First-principles data

r²SCAN gives Co3Pt3Ni2(100) [Immm, #71] (5.4 Å film) a surface energy of 2.26 J/m2. r²SCAN gives the (0001) surface of Fe2Ga3 [P-3m1] (9.8 Å film) a surface energy of 1.78 J/m2. MS0 predicts that the (11-20) surface of SrCaNI [R-3m] (9.6 Å film) (remark: doubtful: it includes the strain energy of another functional's geometry) has a surface energy of 0.56 J/m2. BLYP predicts that the (001) surface of Hf2C [Fd-3m] (13.8 Å film) (remark: doubtful: it includes the strain energy of another functional's geometry) has a surface energy of 1.61 J/m2. r²SCAN gives the (001) surface of FeCo2Al8 [Immm] (10.6 Å film) (remark: not the ground state; doubtful: it includes the strain energy of another functional's geometry) a surface energy of 1.93 J/m2. HSE predicts that In2Te(100) [C2/m, #12] (12.5 Å film) (remark: doubtful: it includes the strain energy of another functional's geometry) has a surface energy of 0.24 J/m2. GGA-PBEsol predicts that the (11-20) surface of Ti4InC2P [P-6m2] (6.2 Å film) has a surface energy of 2.43 J/m2. PET-OMat-S (machine-learned potential) gives the (110) surface of MoMn2Al [Fm-3m] (8.2 Å film) a surface energy of 2.28 J/m2. GGA-PBEsol gives IrZnGa(10-10) [P-62m, #189] (20.5 Å film) a surface energy of 1.59 J/m2. r²SCAN gives AuAlS2(101) [P4_2/m, #84] (12.5 Å film) a surface energy of 0.40 J/m2. r2SCAN+rVV10 gives Zr2Ni2GaSb(110) [I-42d, #122] (4.2 Å film) a surface energy of 2.07 J/m2. r2SCAN+D3(BJ)+SOC gives MgTiIrGa(110) [F-43m, #216] (19.7 Å film) (remark: doubtful: it includes the strain energy of another functional's geometry) a surface energy of 2.20 J/m2. r²SCAN predicts that strontium hexaboride(110) [Pm-3m, #221] (14.8 Å film) has a surface energy of 3.04 J/m2. r²SCAN gives CaLaNiCu(010) [Amm2, #38] (7.9 Å film) a surface energy of 0.94 J/m2. DFT-LDA gives Au3Cu(100) [I4/mmm, #139] (4.0 Å film) (remark: doubtful: it includes the strain energy of another functional's geometry) a surface energy of 1.86 J/m2. GGA-PBEsol gives half-Heusler TiRhSb(110) [F-43m, #216] (8.6 Å film) a surface energy of 1.77 J/m2. GGA-PBEsol predicts that the (100) surface of MgPtGa3 [I4mm] (3.8 Å film) has a surface energy of 0.98 J/m2. r²SCAN predicts that YMoO3(100) [Pnma, #62] (5.9 Å film) (remark: not the ground state; doubtful: the cell's symmetry or starting geometry may have kept it from a lower structure) has a surface energy of 1.58 J/m2. r²SCAN gives PdNiGeSi(010) [Pmc2_1, #26] (11.8 Å film) a surface energy of 1.72 J/m2. PET-OMAD-S (machine-learned potential) predicts that the (001) surface of Sr3MgIn [Cmcm] (5.8 Å film) has a surface energy of 0.38 J/m2. HSE gives ordered GaP0.4Sb0.6(010) [Imm2, #44] (10.3 Å film) a surface energy of 0.52 J/m2. r2SCAN+SOC gives La6In2N(111) [Fm-3m, #225] (5.8 Å film) a surface energy of 0.77 J/m2. DFT-LDA gives PbSn2S3(11-20) [P-3m1, #164] (6.1 Å film) (remark: doubtful: it includes the strain energy of another functional's geometry) a surface energy of 0.68 J/m2. GGA-PBEsol predicts that CoVO4(100) [Cmcm, #63] (8.1 Å film) (remark: doubtful) has a surface energy of 2.13 J/m2.